Calculated properties

At the r²SCAN level, an O atom (bonded to 3 In; 2.72 Å from the defect) at an O vacancy (charge 0; the missing O was bonded to 2 In and 2 Zn; nearest metals Zn at 1.7 Å, In at 1.8 Å, In at 2.0 Å, Zn at 2.4 Å and Zn at 3.1 Å) in a-InGaZnO (In:Ga:Zn = 5:1:6) (remark: not checked against measurements; a learned potential made the glass; with the core hole its sign may differ) shows an initial-state O 1s core-level binding energy shift relative to the O average in the defect-free film of -0.12 eV and an initial-state O 1s core-level shift (CLS) from the same atom's binding energy in the pristine structure of 0.11 eV.